Calculated properties

an isolated pair of neutral Sn and Pt atoms, lowest electronic state found by scalar-relativistic r2SCAN → energy separation of the two lowest-lying electronic configurations found at an internuclear distance of 0.45 Å 0.40 eV, energy separation of the two lowest-lying electronic configurations found at an internuclear distance of 0.5 Å 0.66 eV, energy separation of the two lowest-lying electronic configurations found at an internuclear distance of 0.7 Å 0.94 eV, energy separation of the two lowest-lying electronic configurations found at an internuclear distance of 1 Å 0.98 eV, energy separation of the two lowest-lying electronic configurations found at an internuclear distance of 1.3 Å 0.02 eV, energy separation of the two lowest-lying electronic configurations found at an internuclear distance of 1.4 Å 0.26 eV
isolated neutral Cd–Cs diatomic system, lowest electronic state found by scalar-relativistic r2SCAN → energy separation of the two lowest-lying electronic configurations found at an internuclear distance of 1 Å 0.45 eV, energy separation of the two lowest-lying electronic configurations found at an internuclear distance of 1.1 Å 0.81 eV, energy separation of the two lowest-lying electronic configurations found at an internuclear distance of 1.3 Å 0.96 eV, energy separation of the two lowest-lying electronic configurations found at an internuclear distance of 1.4 Å 0.88 eV, energy separation of the two lowest-lying electronic configurations found at an internuclear distance of 1.5 Å 0.85 eV, energy separation of the two lowest-lying electronic configurations found at an internuclear distance of 1.6 Å 0.88 eV